Computed values

1. rock salt GaN with Mg on 12.5% of the cation sites and Mo on 4.17% of the cation sites, stress-free, one quasi-random Ga40Mg6Mo2N48 cell: PBEsol (remark: not checked against measurements) lattice parameter a 4.250 Å
2. cubic rocksalt (B1) AlN with strontium and germanium substituting 4.17% and 4.17% of the cations, respectively, unstressed, disorder represented by a single Al44Sr2Ge2N48 quasirandom cell: PBEsol (remark: not checked against measurements) lattice parameter a 4.114 Å
3. cubic rocksalt (B1) AlN with beryllium and silicon substituting 16.7% and 16.7% of the cations, respectively, unstressed, disorder represented by a single Al32Be8Si8N48 quasirandom cell: LDA (remark: not checked against measurements) lattice parameter a 3.951 Å
4. 1 Al_Mg + 1 Li_Mg in 16-formula-unit rock-salt MgO, stress-free I4/mmm structure, most stable ordering found, pseudocubic frame with a ≤ b ≤ c: LDA (remark: not checked against measurements) lattice parameter a 4.137 Å, b-axis length 4.137 Å, lattice parameter c 4.150 Å, V/Z 17.75 Å3